compound; symmetry; case; functional; formation energy [eV/atom]
La2Ru3Rh; R-3m; -; DFT (PBEsol); -0.23
NaB5C; P4mm; spin-paired calculation; DFT (r2SCAN); -0.18